{"formula": "TaNb3Au2", "sg": "No. 38", "case": "on the lattice of TaMo3Au2", "xc": "MS-PBEl", "near-Fermi-level density of states (DOS, window half-width ≈ 0.2 eV) [states/eV per atom]": 0.530}
{"formula": "Ti3BC3", "sg": "No. 123", "xc": "PBEsol", "near-Fermi-level density of states (DOS, window half-width ≈ 0.2 eV) [states/eV per atom]": 0.256, "polycrystalline shear modulus in the Voigt-Reuss-Hill approximation [GPa]": 160.4, "modulus of elasticity (Hill average) [GPa]": 391.0, "elastic constant C11 [GPa]": 445.6, "elastic constant C12 [GPa]": 150.6, "elastic constant C13 [GPa]": 77.66}
{"formula": "Mg4IrPdIn2", "sg": "P-6m2", "case": "on the lattice of Mg4IrNiIn2", "xc": "r2SCAN", "near-Fermi-level density of states (DOS, window half-width ≈ 0.2 eV) [states/eV per atom]": 0.473}
{"formula": "ZrRu3C", "sg": "No. 221", "xc": "LDA", "near-Fermi-level density of states (DOS, window half-width ≈ 0.2 eV) [states/eV per atom]": 0.303}
{"formula": "Sb4SSe5", "sg": "No. 12", "xc": "vdW-DF", "near-Fermi-level density of states (DOS, window half-width ≈ 0.2 eV) [states/eV per atom]": 0.117}
{"formula": "BaPtZnIn", "sg": "No. 160", "case": "+1.5% uniaxial strain along [0001], other dimensions held", "xc": "PBEsol", "near-Fermi-level density of states (DOS, window half-width ≈ 0.2 eV) [states/eV per atom]": 0.494, "mean carrier speed at the Fermi energy [10⁵ m/s]": 4.797, "total energy per atom referenced to zero strain [meV per atom]": 1.062, "uniaxial stress (tension positive) [GPa]": 0.968}
{"formula": "PdAuO2", "sg": "P63/mmc", "xc": "HSE06", "near-Fermi-level density of states (DOS, window half-width ≈ 0.2 eV) [states/eV per atom]": 0.454}
{"formula": "Ru2Al3", "sg": "No. 139", "case": "-4.5% biaxial strain in the (110) plane", "xc": "OFR2", "near-Fermi-level density of states (DOS, window half-width ≈ 0.2 eV) [states/eV per atom]": 0.243, "total energy per atom referenced to zero strain [meV per atom]": 82.10, "half-trace of the in-plane stress tensor (compression negative) [GPa]": -23.64}
{"formula": "MoRu3", "sg": "No. 194", "xc": "r²SCAN+D3(BJ)-ATM", "near-Fermi-level density of states (DOS, window half-width ≈ 0.2 eV) [states/eV per atom]": 0.907}
{"formula": "Pd2AuCu", "sg": "P4/mmm", "xc": "HSE06", "near-Fermi-level density of states (DOS, window half-width ≈ 0.2 eV) [states/eV per atom]": 0.335, "mean carrier speed at the Fermi energy [10⁵ m/s]": 8.175}
{"formula": "Mg2Os2P", "sg": "No. 127", "xc": "r2SCAN", "near-Fermi-level density of states (DOS, window half-width ≈ 0.2 eV) [states/eV per atom]": 0.229}
{"formula": "Zn3Si", "sg": "No. 25", "case": "on the lattice of Cu3Si", "xc": "r2SCAN", "near-Fermi-level density of states (DOS, window half-width ≈ 0.2 eV) [states/eV per atom]": 0.292, "mean carrier speed at the Fermi energy [10⁵ m/s]": 11.16}